Computed values

With r²SCAN with a full core hole, we obtain for an O atom (neighbours In at 2.08 Å (which has 5 O), In at 2.10 Å (4 O), In at 2.17 Å (6 O); 2.85 Å from the defect) at an O vacancy (charge 0; the missing O was bonded to 1 In, 1 Ga and 2 Zn; nearest metals Ga at 1.7 Å, Zn at 1.7 Å, In at 2.6 Å, Zn at 2.8 Å and Ga at 3.7 Å) in non-crystalline InGaZnO$_4$ formed by cooling at 3 kelvin per picosecond (broadened by 1 eV, energy scale aligned to the experimental peak of ZnO) (remark: not checked against measurements; a learned potential made the glass) a peak cross-section of the O K-edge absorption (1st of 4 peaks) of 1.09 Mb, a peak cross-section of the O K-edge absorption (2nd of 4 peaks) of 0.71 Mb, a peak cross-section of the O K-edge absorption (3rd of 4 peaks) of 0.68 Mb and a peak cross-section of the O K-edge absorption (4th of 4 peaks) of 0.47 Mb.